First-principles data

Formula & Case & Functional & Remark & Result \\
\hline
reaction Ru(C2H5)Cp(CO)2* → Ru(C2H4)Cp(CO)2* + H* on Ru(0001) precovered with 3.8 NH per nm² & simulation cell of 1.59 nm² in the surface plane & optB88-vdW//rev-vdW-DF2 & the same calculation in rev-vdW-DF2 missed its lab check on clean surfaces' barriers & reaction barrier measured from the adsorbed reactant 1.03 eV; transition-state energy relative to the gas-phase reactant -1.22 eV; E$_{TS}$(covered) − E$_{TS}$(clean), both relative to the gas phase 0.66 eV \\
dissociation of adsorbed CoH(PF$_3$)$_2$ into adsorbed CoH(PF$_3$) and PF$_3$ on the Si-terminated CoSi$_2$(111) surface & - & RPBE//rev-vdW-DF2 & - & reaction barrier measured from the adsorbed reactant 0.63 eV \\
H$_2$(a) → 2 H(a) over Ir(111) predosed with O to 9.7 atoms/nm² & simulation cell of 1.03 nm² in the surface plane & r2SCAN+rVV10//rev-vdW-DF2 & the same calculation in rev-vdW-DF2 missed its lab check on clean surfaces' barriers; the barrier may be too high, as the path starts above the reactants' lowest state; a stray imaginary mode, so a lower structure may lie near; the layer rearranges into a higher form than its reference, and a lower one may exist; the search may have missed a lower arrangement of the layer; DFT didn't follow the whole path & reaction barrier measured from the adsorbed reactant 0.35 eV; transition-state energy relative to the gas-phase reactant 0.27 eV \\
the reaction CH3C(CH2)CH2* → CH3C(CH)CH2* + H* on N-terminated ε-TaN(10-11) & - & rev-vdW-DF2 & this method missed its lab check & reaction barrier measured from the adsorbed reactant 0.83 eV \\
the reaction Mo(OH)F4* → MoF4* + OH* on Mo(110) & - & optB88-vdW//rev-vdW-DF2 & the same calculation in rev-vdW-DF2 missed its lab check & reaction barrier measured from the adsorbed reactant 0.11 eV \\
Al(CH$_3$)Br* → Al(CH$_3$)* + Br* on the Al-terminated Al$_3$Ta(110) surface & - & rev-vdW-DF2 & this method missed its lab check; the saddle has no imaginary mode on a rigid slab; the top lies below the separated reactants or products & reaction barrier measured from the adsorbed reactant 0.38 eV \\
SiH$_3$Cl(ads) → SiH$_3$(ads) + Cl(ads) on MoSi$_2$(112) (tetragonal, Si termination, O precoverage 12.1 nm⁻²) & simulation cell of 1.24 nm² in the surface plane & RPBE//rev-vdW-DF2 & the surface itself rearranges; the layer has a lower arrangement that the search missed; may include a further rebuilding of the surface & reaction barrier measured from the adsorbed reactant 1.44 eV; reverse barrier referenced to the products adsorbed separately 1.19 eV \\
dissociation of adsorbed SiH$_3$N(CH$_3$)$_2$ into adsorbed N(CH$_3$)$_2$ and SiH$_3$ on the Si-terminated TaSi$_2$(10$\bar{1}$2) surface & - & RPBE//rev-vdW-DF2 & the saddle has no imaginary mode on a rigid slab & reaction barrier measured from the adsorbed reactant 0.34 eV; transition-state energy relative to the gas-phase reactant -0.17 eV \\
the reaction Rh(acac)(cod)* → Rh(cyclo[CH2CH2CHCHCH2CHCHCH])(acac)* + H* on Rh(111) precovered with 10.2 Si per nm² & 1.57 nm² cell, acac: acetylacetonate, cod: 1,5-cyclooctadiene & rev-vdW-DF2 & this method missed its lab check on clean surfaces' barriers; a bond is so stretched that an adsorbate may be little more than its pieces; an adsorbed state may be short-lived; the barrier may be far too high, as the path may not begin at the reactant's lowest pose; the surface itself rearranges; only an estimate, as no saddle converged & reaction barrier measured from the adsorbed reactant 1.33 eV \\
reaction Mo(N(CH3)2)4(NH3)* → Mo(HN(CH3)2)(N(CH3)2)3(NH2)* on Mo/N-terminated β-Mo2N(001) & - & RPBE//rev-vdW-DF2 & only an estimate, as no saddle converged & reaction barrier measured from the adsorbed reactant 0.43 eV \\
elementary step AlClF* → AlF* + Cl* at the Al/Ni-terminated (110) surface of NiAl & - & RPBE//rev-vdW-DF2 & the saddle has no imaginary mode on a rigid slab & reaction barrier measured from the adsorbed reactant 0.72 eV \\
the reaction SiF2I2* → SiFI2* + F* on Si-terminated IrSi(011) (axes b < a < c) & - & optB88-vdW//rev-vdW-DF2 & the same calculation in rev-vdW-DF2 missed its lab check; only an estimate, as no saddle converged & reaction barrier measured from the adsorbed reactant 0.46 eV; transition-state energy relative to the gas-phase reactant -0.27 eV \\
the reaction SiFCH3* → CH3* + SiF* on Ni-terminated δ-Ni2Si(100) (axes b < a < c) & - & optB88-vdW//rev-vdW-DF2 & the same calculation in rev-vdW-DF2 missed its lab check & reaction barrier measured from the adsorbed reactant 0.61 eV \\
the reaction WBr5* → WBr4* + Br* on Si-terminated tetragonal WSi2(112) & - & r2SCAN+rVV10//rev-vdW-DF2 & the same calculation in rev-vdW-DF2 missed its lab check; the barrier may be too low, as DFT didn't follow the whole path & reaction barrier measured from the adsorbed reactant 0.09 eV; transition-state energy relative to the gas-phase reactant -3.66 eV \\
acetylacetonate release SiI$_3$OC(CH$_3$)(CHC(CH$_3$)(O))* → acac* + SiI$_3$* on mixed Ni/Si-terminated NiSi(111) & acac: acetylacetonate & rev-vdW-DF2 & this method missed its lab check; a lower, chelated state may have been missed; only an estimate, as no saddle converged & reaction barrier measured from the adsorbed reactant 0.52 eV \\
SiCl(CH$_3$)$_3$(a) → Si(CH$_3$)$_3$(a) + Cl(a) on the Co(0001) facet & - & r2SCAN+rVV10//rev-vdW-DF2 & the same calculation in rev-vdW-DF2 missed its lab check & reaction barrier measured from the adsorbed reactant 0.52 eV; transition-state energy relative to the gas-phase reactant -0.13 eV \\
CHNH(a) → HCN(a) + H(a) on the W(110) facet & - & optB88-vdW//rev-vdW-DF2 & the same calculation in rev-vdW-DF2 missed its lab check & reaction barrier measured from the adsorbed reactant 1.03 eV \\
the reaction CH3C(O)NC* → CH2C(O)NC* + H* on Ni(111) & - & rev-vdW-DF2 & this method missed its lab check & reaction barrier measured from the adsorbed reactant 1.35 eV \\
the reaction Al(C2H5)2F* → Al(C2H5)2* + F* on Al/Co-terminated CoAl(110) & - & r2SCAN+rVV10//rev-vdW-DF2 & the same calculation in rev-vdW-DF2 missed its lab check; the slab's lower magnetic state isn't used; further bonds break past the saddle & reaction barrier measured from the adsorbed reactant 0.60 eV; transition-state energy relative to the gas-phase reactant -1.50 eV \\
CHCOH(a) → CHCO(a) + H(a) on the Cu(111) facet & - & r2SCAN+rVV10//rev-vdW-DF2 & the same calculation in rev-vdW-DF2 missed its lab check; a much lower path may exist & reaction barrier measured from the adsorbed reactant 1.54 eV; transition-state energy relative to the gas-phase reactant -0.87 eV \\
N transfer from adsorbed CH$_3$N to the Si/Ti-terminated C54-TiSi$_2$(131) surface (unit cell with a < b < c) to give CH$_3$* and N* & - & r2SCAN+rVV10//rev-vdW-DF2 & the same calculation in rev-vdW-DF2 missed its lab check & reaction barrier measured from the adsorbed reactant 1.65 eV \\
reaction Cu(dmap)2* → Cu(CH3N(CH3)CH2CH(CH2)O)(dmap)* + H* on Al-terminated θ-CuAl2(001) precovered with 21.9 Cu per nm² & 1.83 nm² cell, dmap: 1-dimethylamino-2-propoxide & optB88-vdW//rev-vdW-DF2 & the same calculation in rev-vdW-DF2 missed its lab check on clean surfaces' barriers; the surface itself rearranges; a bond is so stretched that an adsorbate may be little more than its pieces; the layer has a lower arrangement that the search missed; the barrier may be far too high, as the path may not begin at the reactant's lowest pose; the layer rearranges into a lower form than its reference; the layer is metastable & reaction barrier measured from the adsorbed reactant 2.00 eV \\
SiI$_4$* → SiI$_3$* + I* on the Si-terminated NbSi$_2$(10$\bar{1}$2) surface & - & r2SCAN+rVV10//rev-vdW-DF2 & the same calculation in rev-vdW-DF2 missed its lab check; it probably has a faster way to split & reaction barrier measured from the adsorbed reactant 0.32 eV; transition-state energy relative to the gas-phase reactant -0.54 eV \\